Simulation summary

gaseous NbF5 by PBE0-D3(BJ) -> shortest Nb-F distance, centre to ligand 1.830 Å, longest Nb–F coordination distance at the Nb center 1.863 Å, intrinsic atomic orbital charge on the central Nb 2.21 e, central-atom Nb charge from Bader charge analysis 3.12 e
gaseous NbF4(NCO), name: tetrafluoro(isocyanato)niobium by ωB97X-D3(BJ) -> shortest distance from the central niobium atom to a ligand fluorine atom 1.842 Å, largest Nb–F separation between centre and ligand 1.869 Å, d(Nb–N) 1.929 Å, smallest F–Nb–F valence angle 88 deg, largest fluorine–niobium–fluorine bond angle 169 deg, min ∠F-Nb-N 96 deg